When the zinc-boron pair (Zn_Si–B_Si) in diamond cubic Si (charge 0, spin 1/2, about Cs symmetry, nucleus: Si with 4 Si at 2.36 to 2.37 Å, 3.81 Å from the atom with the most spin, mean of 2 alike, the lower in isotropic coupling's size of 2 such) is calculated with PBEsol on HSE06 geometries (remark: the ground state is unsure; probably depends on the cell's size), the spin-up minus spin-down electron count in the atom's Voronoi cell is 0.016 electrons.

When chromium on the gallium site (Cr_Ga) in monoclinic InGaZnO4 [P2/m] (Ga and Zn ordered in rows, charge +1, spin 1, about Cs symmetry, nucleus: Cr with 5 O at 1.75 to 2.09 Å, part of the defect and with the most spin) is calculated with PBEsol on HSE06 geometries, the spin-up minus spin-down electron count in the atom's Voronoi cell is 1.821 electrons.

We ran HSE06 on the vacancy-silicon pair (v_N–Si_N) in beta-Si3N4 (charge -1, spin 1/2, on the N site with 3 Si at a mean 1.74 Å and the N site with 3 Si at a mean 1.74 Å, about C1 symmetry, nucleus: Si with 3 N at 1.75 to 1.77 Å, with the most spin) (remark: this charge is never the stable one) and found that its spin-up minus spin-down electron count in the atom's Voronoi cell is 0.380 electrons, its local s-channel spin population (PAW-sphere projection) is 0.080 electrons, its integrated p spin density inside the atomic PAW sphere is 0.116 electrons and its atomic d spin population ρ_d (PAW sphere) is 0.005 electrons.

When Os on Si's site in α-quartz SiO2 [P3221] (charge +1, spin 1/2, about C2 symmetry, nucleus: Si with 4 O at 1.59 to 1.67 Å, 3.18 Å from the atom with the most spin, mean of 2 alike) is calculated with DD-PBE0 on HSE06 geometries, the spin-up minus spin-down electron count in the atom's Voronoi cell is 0.002 electrons.

We ran r2SCAN on HSE06 geometries on nitrogen in an interstitial position (N_i) in zinc-blende SiC (3C polytype, charge +2, spin 1/2, about C2v symmetry, nucleus: Si with 4 C at 1.86 to 1.89 Å, 4.38 Å from the atom with the most spin, mean of 4 alike) and found that its spin-up minus spin-down electron count in the atom's Voronoi cell is 0.006 electrons.

We ran HSE06 on iron on the titanium site (Fe_Ti) in rutile TiO2 [P4_2/mnm] (charge -2, spin 2, about D2h symmetry, nucleus: Fe with 6 O at 2.04 to 2.10 Å, part of the defect and with the most spin) and found that its spin-up minus spin-down electron count in the atom's Voronoi cell is 3.704 electrons, its local s-channel spin population (PAW-sphere projection) is 0.014 electrons, its integrated p spin density inside the atomic PAW sphere is 0.016 electrons and its atomic d spin population ρ_d (PAW sphere) is 3.653 electrons.

We ran DD-PBE0 on HSE06 geometries on a missing hafnium atom (v_Hf) in monoclinic HfO2 (charge -3, spin 1/2, about C1 symmetry, nucleus: Hf with 7 O at 2.03 to 2.28 Å, 2.05 Å from the atom with the most spin) (remark: this charge is never the stable one) and found that its spin-up minus spin-down electron count in the atom's Voronoi cell is -0.013 electrons.

We ran DD-PBE0 on HSE06 geometries on the hydrogen-vacancy pair (H_i–v_As) in ZB GaAs (charge +1, spin 1/2, about Cs symmetry, nucleus: Ga with 3 As at 2.46 to 2.48 Å and 1 H at 2.79 Å, with the most spin) (remark: this charge is never the stable one) and found that its spin-up minus spin-down electron count in the atom's Voronoi cell is 0.318 electrons.